bare Al(111) substrate, ordered monolayer of the phosphonic acid C10H6F17O3P (R-PO(OH)2 → RPO3* + H2, R = 1H,1H,2H,2H-perfluorodecyl) by rev-vdW-DF2 (remark: this kind of calculation missed its lab check) → surface coverage that minimizes the energy per molecule (out of 2.42, 2.9 and 3.63) 2.90 molecules/nm²
bare GeO2(110) in the rutile structure, ordered monolayer of the amine C10H6F17N (R-NH2 → RNH2*, R = 1H,1H,2H,2H-perfluorodecyl) by optB88-vdW on rev-vdW-DF2 geometries (remark: this kind of calculation missed its lab check; sensitive to the slab's thickness) → surface coverage that minimizes the energy per molecule (out of 2.24, 2.8 and 3.74) 2.80 molecules/nm²
bare Ni(111), ordered monolayer of the thiol C10H5F17S (R-SH → RS* + ½ H2, R = 1H,1H,2H,2H-perfluorodecyl) by BEEF-vdW on rev-vdW-DF2 geometries (remark: this kind of calculation missed its lab check) → surface coverage that minimizes the energy per molecule (out of 2.4, 2.75 and 3.21) 2.75 molecules/nm²
bare W(110) substrate, ordered monolayer of the carboxylic acid C7HF5O2 (R-COOH → RCOO* + ½ H2, R = pentafluorophenyl) by BEEF-vdW on rev-vdW-DF2 geometries (remark: this kind of calculation missed its lab check; at one density or more, a carboxylate has bent over, and binds through its carbon too) → surface coverage that minimizes the energy per molecule (out of 2.83, 3.54 and 4.04) 4.04 molecules/nm²
bare Au(111) substrate, ordered monolayer of the thiol C6H5F9S (R-SH → RS* + ½ H2, R = 1H,1H,2H,2H-perfluorohexyl) by rev-vdW-DF2 (remark: this kind of calculation missed its lab check; without the metal adatoms that real thiolates bind; without the herringbone reconstruction) → surface coverage that minimizes the energy per molecule (out of 2.29, 2.75 and 3.43) 2.29 molecules/nm²
bare Rh(111) substrate, ordered monolayer of the phosphonic acid C6H2F5O3P (R-PO(OH)2 → RPO3H* + ½ H2, R = pentafluorophenyl) by rev-vdW-DF2 (remark: this kind of calculation missed its lab check) → surface coverage that minimizes the energy per molecule (out of 2.68, 3.22 and 4.02) 4.02 molecules/nm²
bare Co(0001), ordered monolayer of the phosphonic acid C12H24F3O3P (R-PO(OH)2 → RPO3H* + ½ H2, R = 12,12,12-trifluorododecyl) by optB88-vdW on rev-vdW-DF2 geometries (remark: this kind of calculation missed its lab check) → surface coverage that minimizes the energy per molecule (out of 3.17, 3.81 and 4.76) 4.76 molecules/nm²
bare Nb(110) substrate, ordered monolayer of the carboxylic acid C19H38O2 (R-COOH → RCOO* + ½ H2, R = octadecyl) by rev-vdW-DF2 (remark: this kind of calculation missed its lab check; at one density or more, a carboxylate has bent over, and binds through its carbon too) → surface coverage that minimizes the energy per molecule (out of 3.72, 4.34 and 5.21) 3.72 molecules/nm²
bare GaN(10-10) surface, ordered monolayer of the carboxylic acid C12H24O3 (R-COOH → RCOO* + H*, R = 11-hydroxyundecyl, H* on a surface anion) by BEEF-vdW on rev-vdW-DF2 geometries (remark: this kind of calculation missed its lab check) → surface coverage that minimizes the energy per molecule (out of 2.43, 3.04 and 4.06) 3.04 molecules/nm²
bare Cu(110) substrate, ordered monolayer of the thiol C18H38S (R-SH → RS* + ½ H2, R = octadecyl) by r2SCAN+rVV10 on rev-vdW-DF2 geometries (remark: this kind of calculation missed its lab check; without the metal adatoms that real thiolates bind) → surface coverage that minimizes the energy per molecule (out of 3.72, 4.46 and 5.58) 4.46 molecules/nm²
bare rutile TiO2(110), ordered monolayer of the thiol C11H24OS (R-SH → RS* + H*, R = 11-hydroxyundecyl, H* on a surface anion) by r2SCAN+rVV10 on rev-vdW-DF2 geometries (remark: this kind of calculation missed its lab check; sensitive to the slab's thickness; at one density or more, not every molecule is bonded to the surface; at one density or more, protons moved, so the layer isn't quite the equation's product) → surface coverage that minimizes the energy per molecule (out of 2.61, 3.49 and 5.23) 3.49 molecules/nm²
adsorbate-free wurtzite-structure ZnO(10-10), ordered monolayer of the carboxylic acid C12H22O2 (R-COOH → RCOO* + H*, R = undec-10-enyl, H* on a surface anion) by BEEF-vdW on rev-vdW-DF2 geometries (remark: this kind of calculation missed its lab check) → surface coverage that minimizes the energy per molecule (out of 2.98, 3.98 and 4.47) 2.98 molecules/nm²
H-terminated (111) face of diamond, one H on every top C atom, ordered monolayer of the alkene C20H40 (C-H* + R-CH=CH2 → C-CH2CH2R*, R = octadecyl) by optB88-vdW on rev-vdW-DF2 geometries (remark: this kind of calculation missed its lab check) → surface coverage that minimizes the energy per molecule (out of 3.65, 4.56 and 5.21) 4.56 molecules/nm²
bare CoSi2(111), ending in a Si-Co-Si trilayer, ordered monolayer of the thiol C12H26S (R-SH → RS* + ½ H2, R = dodecyl) by r2SCAN+rVV10 on rev-vdW-DF2 geometries (remark: this kind of calculation missed its lab check) → surface coverage that minimizes the energy per molecule (out of 3.28, 4.1 and 5.47) 4.10 molecules/nm²
bare α-Al2O3(0001), ordered monolayer of the phosphonic acid C7H9O3P (R-PO(OH)2 → RPO3H* + H*, R = benzyl, H* on a surface anion) by BEEF-vdW on rev-vdW-DF2 geometries (remark: this kind of calculation missed its lab check; at one density or more, protons moved, so the layer isn't quite the equation's product; at one density or more, the molecules pull a cation off the surface, and may etch it; at one density or more, includes a rearrangement of the surface) → surface coverage that minimizes the energy per molecule (out of 2.56, 3.41 and 5.11) 2.56 molecules/nm²
bare Ti(0001) substrate, ordered monolayer of the amine C8H19N (R-NH2 → RNH2*, R = octyl) by optB88-vdW on rev-vdW-DF2 geometries (remark: this kind of calculation missed its lab check; r2SCAN+rVV10's magnetism here may be an artefact; at one density or more, without spin, though the layer may be magnetic) → surface coverage that minimizes the energy per molecule (out of 3.85, 4.49 and 5.39) 3.85 molecules/nm²